Sc<sub>2</sub>Zr<sub>2</sub>N<sub>3</sub>, slab model of the (001) surface, about 11 Å thick (on the ordered crystal's own axes), with Hf for the outermost Zr by DFT-HSE06 => theoretical VBM–CBM gap 0.00 eV